Simulation summary

[r²SCAN] Ru (P63/mmc, no. 194), Ti_Ru-B_i pair, 96-site supercell, pair separation 4.51 Å, 1 common host neighbor, B coordinated by 6 Ru: minimum B-Ru distance = 2.00 angstrom
[r²SCAN] Ru2Al3 (I4/mmm), B migration by the interstitial mechanism, at the highest saddle for diffusion in three dimensions, B next to 2 Ru and 2 Al: minimum B-Ru distance = 1.86 angstrom, minimum B-Al distance = 2.05 angstrom, d(B–nearest ideal Ru site) = 1.65 angstrom, jump length of B = 2.26 angstrom